First-principles data

DD-PBE0 on HSE06 geometries run on alpha-quartz SiO2 (P3221), C on Si's site next to interstitial Cu, charge 0, spin 1/2, about C2 symmetry, nucleus: O with 2 Si at 1.62 to 1.63 Å, 4.26 Å from the atom with the most spin, mean of 2 alike finished: Fermi contact hyperfine coupling a_iso of ¹⁷O = -1.42 MHz, axial component of the ¹⁷O hyperfine tensor, (A∥ − A_iso)/2 = -0.72 MHz, quadrupolar coupling constant χ of oxygen-17 = -5.07 MHz, Voronoi spin population of the atom = 0.003 electrons
DD-PBE0 on HSE06 geometries run on monoclinic HfO2, Co interstitial defect, charge +2, spin 1/2, about Ci symmetry, nucleus: O with 4 Hf at 2.16 to 2.27 Å, 2.61 Å from the atom with the most spin, mean of 2 alike finished: Fermi contact hyperfine coupling a_iso of ¹⁷O = -16.0 MHz, axial component of the ¹⁷O hyperfine tensor, (A∥ − A_iso)/2 = -4.40 MHz, quadrupolar coupling constant χ of oxygen-17 = 1.20 MHz, Voronoi spin population of the atom = 0.025 electrons